Computed values

- monoclinic HfO2 (P21/c), Ca on Hf's site, net spin 0 μB at charge 0 and 1 μB at charge -1, in a metastable form at charge -1: DD-r2SCAN (remark: one charge is never the lowest (negative U); one vibration describes it poorly; the host also self-traps holes; from an extrapolated curve; such barriers missed their lab check, and real ones can be far lower) classical capture barrier from the configuration-coordinate curves (hole capture at charge -1) 0.70 eV, Marcus capture barrier (hole capture at charge -1) 0.24 eV